planar-constrained hexagonal h-ZnS with 16.7% of the cations replaced by Ca (stress-free, one quasi-random Zn40Ca8S48 cell) was studied in r²SCAN+rVV10, where its mean atomic charge of Zn from Bader analysis equals 1.00 e, its mean atomic charge of Ca from Bader analysis equals 1.50 e and its mean atomic charge of S from Bader analysis equals -1.08 e.